Calculated properties

## IrZn8 [I4/mmm]
HSE06 results
D(E) averaged from about 0.2 eV below to about 0.2 eV above EF: 0.238 states/eV per atom